DFT results

orthorhombic perovskite CdHfO$_{3}$ by TPSS → calculated band gap 2.5 eV
CdHg$_{2}$SeTe$_{2}$ (100) surface (space group Cmc2$_{1}$), 13.5 Å thick layer by HISS+SOC → calculated smallest direct gap 1.415 eV
CuPd$_{3}$Zn$_{2}$ (space group P4/mmm) by optB88-vdW → density of states within about 0.4 eV of the Fermi level 0.285 states/eV per atom
Fe2Co19Pd9 (space group P-62m), middle pair by EAM (force field) → interaction energy of the pair (negative for attraction) 0.003 eV
VW (001) surface (space group P4/nmm), 12.2 Å thick layer by DFT-PBEsol → surface energy 4.2 J/m²
In$_{2}$Mg$_{9}$Sn (space group P4/mmm), Cd$_\text{Mg}$ (site 1 of 4), 1 out of 36 by DFT-HSE06 → density of states within about 0.4 eV of the Fermi level 0.353 states/eV per atom
Y4Ag2ZnAl (space group R-3m) by HISS → density of states within about 0.2 eV of the Fermi level 0.484 states/eV per atom
Nb$_{3}$TaTi (space group C2/m) by DFT-PBEsol → elastic Debye temperature 266.6 K
Ga$_{2}$PoSe$_{4}$ (100) surface (space group I4/m), 11.3 Å thick layer by DFT (LDA) → calculated band gap 0.6 eV
CuNi$_{2}$Zr (100) surface (space group I4/mmm), 7.6 Å thick layer by EAM (force field) → surface energy 2.2 J/m²
In$_{6}$Mg$_{2}$Sr (space group Immm) by DFT (LDA) → density of states within about 0.4 eV of the Fermi level 0.357 states/eV per atom
ScIn2CrO6 (space group R3), Sn substituting for Cr, 1 in 4 by DFT-r2SCAN → lattice constant a 5.376 Å, lattice constant c 14.24 Å, mean distance from the doped site to its 6 nearest neighbours 2.082 Å, change in volume per atom 2.259 %
CuHg$_{2}$InSe$_{4}$ (space group Cm), v$_\text{Cu}$ (q = 0), cell size N$_{atoms}$ = 32 by DFT-r2SCAN → mean outward shift of the defect site's first shell of neighbours -0.037 Å, largest shift of a host atom 0.158 Å
AgLa$_{2}$Sc (110) surface (space group P4mm), 15.1 Å thick layer by DFT-HSE06 → density of states within about 0.2 eV of the Fermi level 0.983 states/eV per atom
Cs2CuMnI2Cl4 (space group Fmmm) by DFT-PBEsol → calculated band gap 0.0 eV
AuNiSb (110) surface (space group F$\bar{4}$3m), 4.2 Å thick layer by DFT (LDA) → work function 5.0 eV
C$_{4}$CrTi$_{3}$ (space group R$\bar{3}$m), v$_\text{Ti}$ (q = 0) (site 2 of 2), cell size N$_{atoms}$ = 32 by HISS → density of states within about 0.4 eV of the Fermi level 0.176 states/eV per atom, spin polarisation near the Fermi level 23.84 %, net spin moment of the cell 5.476 μB, largest spin moment on one atom 2.346 μB
Ag$_{5}$Mg$_{4}$Zr (110) surface (space group P4/mmm), 6.8 Å thick layer by DFT-PBEsol → work function 4.0 eV
Cr4Ru (space group I4/m) by DFT-HSE06 (remark: doubtful: it includes the strain energy of another functional's geometry) → energy of formation 0.9 eV per atom
S$_{9}$Sc$_{4}$Te$_{3}$ (space group Cm) by DFT (LDA) → density of states within about 0.4 eV of the Fermi level 0.199 states/eV per atom
MnNi$_{2}$Zn (110) surface (space group Fm$\bar{3}$m), 6.0 Å thick layer by DFT-PBEsol → work function 4.7 eV
Ge$_{5}$Sn$_{2}$ (space group P$\bar{1}$), v$_\text{Sn}$ (q = 0) (next to 2 Ge and 2 Sn), cell size N$_{atoms}$ = 28 by r2SCAN+SOC → density of states within about 0.4 eV of the Fermi level 0.231 states/eV per atom
NbPd$_{2}$ (110) surface (space group I4/mmm), 4.7 Å thick layer by DFT-PBEsol → density of states within about 0.2 eV of the Fermi level 0.923 states/eV per atom
Ag$_{3}$Se$_{4}$Sn (space group I$\bar{4}$2m), Cd$_\text{Ag}$ (site 2 of 2), 1 out of 12 by DFT-HSE06 → substitution energy -1.8 eV
Ti4O5 (space group I4/m) by OFR2 → density of states within about 0.4 eV of the Fermi level 0.486 states/eV per atom
CaMg$_{8}$Pt$_{4}$Sr$_{2}$Y (space group Cm) by DFT-r2SCAN → density 5.682 g/cm³, mean distance to the nearest neighbour 2.811 Å, lattice constant a 8.515 Å, lattice constant b 16.43 Å, lattice constant c 5.752 Å, β of the conventional cell 111.7 °
Sr3TiO5 (space group I4/mcm), Rb substituting for Sr (10-fold site), 1 in 12 by DFT-r2SCAN → substitution energy 3.7 eV
CuPd$_{2}$Ta (space group I4/mmm) by PET-OMAD-S (machine-learned potential) (remark: without LO-TO splitting) → top optical phonon 209 cm⁻¹
Fe$_{2}$La$_{2}$O$_{3}$S$_{2}$ (100) surface (space group I4/mmm), 3.9 Å thick layer by PBEsol+DMFT → largest lasting moment of a d shell in the paramagnet 3.796 μB, largest instantaneous moment of a d shell 3.827 μB
AgInHfS4 (space group Imma), Ge substituting for In, 1 in 4 by DFT-r2SCAN → calculated widest gap near the Fermi level 0.516 eV, calculated gap between filled and empty levels 0.000 eV
La$_{2}$MgZn (110) surface (space group P4/mmm), 5.3 Å thick layer by DFT-HSE06 → calculated band gap 0.0 eV
CrHf$_{2}$Si$_{2}$ (100) surface (space group P4/mbm), 16.0 Å thick layer by DFT-r2SCAN (remark: doubtful) → work function 3.7 eV